PET-OMAD-S (machine-learned potential) predicts that Pb2Ge2C in Cm, No. 8 has a Voigt–Reuss–Hill shear modulus of 10.23 GPa, a Young's modulus E in the Hill approximation of 27.68 GPa, a Poisson's ratio (Hill) of 0.353, a longitudinal sound velocity vl (polycrystalline) of 2.339 km/s, a polycrystalline shear wave velocity of 1.115 km/s and a Debye temperature (elastic) of 131.2 K.